Computed values

Calculations on the (10-11) face of titanium tantalum oxide TiTa3O6 (space group No. 148) with DFT (r2SCAN) yield an E_surf of 1.0 J/m^2. With r2SCAN+rVV10, we obtain for the (010) face of thallium gallium iodide TlGaI4 (space group No. 14) an E_surf of 0.1 J/m^2. Calculations on the (310) face of Ti2TcFe intermetallic (space group No. 123) with DFT (r2SCAN) yield an E_surf of 2.7 J/m^2. Calculations on the (0001) face of cesium platinum sulfide CsPt3S4 (space group No. 191) with DFT-PBEsol yield an E_surf of 0.0 J/m^2. Calculations on the (100) surface of OsNb8Mo3O32 (space group P1) with DFT (r2SCAN) yield an E_surf of 0.7 J/m^2. With DFT (r2SCAN), we obtain for the (111) face of nickel boride Ni4B3 (space group No. 20) (spin-unpolarized) an E_surf of 2.4 J/m^2. With DFT (r2SCAN), we obtain for the (01-1) SrCeGd11Cu3O24 surface (space group No. 2) (remark: may be polar) an E_surf of 1.0 J/m^2. With DFT (r2SCAN), we obtain for the (120) surface of K2CdZnP2 (space group Pmmn) an E_surf of 0.5 J/m^2. With DFT (r2SCAN), we obtain for the (13-3) face of titanium ruthenium aluminum silicide Ti3Ru6AlSi2 (space group No. 12) an E_surf of 2.6 J/m^2. Calculations on the (20-23) Hf2CN surface (space group No. 194) with DFT (r2SCAN) yield an E_surf of 2.4 J/m^2. With DFT (r2SCAN), we obtain for the (11-23) face of gallium niobium sulfide GaNb4S8 (space group No. 160) an E_surf of 0.6 J/m^2. Calculations on the (001) face of manganese gallium germanide MnGaGe (space group No. 129) with DFT (r2SCAN) yield an E_surf of 1.1 J/m^2. With r2SCAN+U, we obtain for the (101) surface of NiGeO2 (space group P1) an E_surf of 0.5 J/m^2. Calculations on the (110) LiAgB2S4 surface (space group No. 82) with DFT (r2SCAN) yield an E_surf of 0.2 J/m^2. With DFT (r2SCAN), we obtain for the (31-1) face of Al3O4(OH) (space group No. 5) an E_surf of 1.8 J/m^2. Calculations on the (0001) surface of TiNbTc (space group P3m1) with DFT (r2SCAN) yield an E_surf of 2.3 J/m^2. Calculations on the (011) Co9Ge2Si surface (space group No. 71) with DFT (r2SCAN) yield an E_surf of 2.0 J/m^2. Calculations on the (111) face of barium strontium titanium oxide BaSr2TiO5 (space group No. 130) with r2SCAN+U yield an E_surf of 0.9 J/m^2. Calculations on the (121) face of lutetium scandium tungsten nitride Lu2Sc4WN8 (space group No. 8) with DFT (r2SCAN) yield an E_surf of 2.0 J/m^2. With DFT (r2SCAN), we obtain for the (301) face of scandium hafnium niobium carbide Sc2Hf5Nb3C10 (space group No. 12) an E_surf of 1.7 J/m^2. Calculations on the (01-1) face of (C16H17ONSe)(C16H17O2N) (space group No. 1) with r2SCAN+D4 yield an E_surf of 0.1 J/m^2. Calculations on the (111) face of NbPtAl intermetallic (space group No. 216) with DFT (r2SCAN) (remark: may be polar) yield an E_surf of 2.0 J/m^2. With DFT (r2SCAN), we obtain for the (20-1) face of vanadium zinc silicide V4ZnSi7 (space group No. 15) an E_surf of 2.0 J/m^2. With r2SCAN+rVV10, we obtain for the (10-14) corundum-type Rh2O3 surface an E_surf of 2.2 J/m^2. Calculations on the (111) face of lanthanum aluminum oxide La2Al2O (space group No. 227) with DFT (r2SCAN) yield an E_surf of 0.9 J/m^2. Calculations on the (001) NaTa6Ni30Cu6Te6 surface (space group No. 65) (spin-unpolarized) with r2SCAN+rVV10 yield an E_surf of 0.2 J/m^2. Calculations on the (101) surface of YbNiSn (space group Pnma) (no spin) with DFT (r2SCAN) yield an E_surf of 1.0 J/m^2. With DFT (r2SCAN), we obtain for the (001) face of gadolinium scandium oxide GdScO3 (space group No. 62) an E_surf of 1.5 J/m^2. Calculations on the (210) Heusler Cu2TiIn surface (space group No. 225) with DFT (r2SCAN) yield an E_surf of 1.7 J/m^2. Calculations on the (10-12) surface of Fe2Rh3Zn (space group P-3m1) with DFT (r2SCAN) yield an E_surf of 2.2 J/m^2. Calculations on the (111) face of YPt5Al intermetallic (space group No. 123) with DFT (r2SCAN) yield an E_surf of 1.7 J/m^2. With DFT (r2SCAN), we obtain for the (11-1) Be11Al2Si11P24 surface (space group No. 5) an E_surf of 1.3 J/m^2.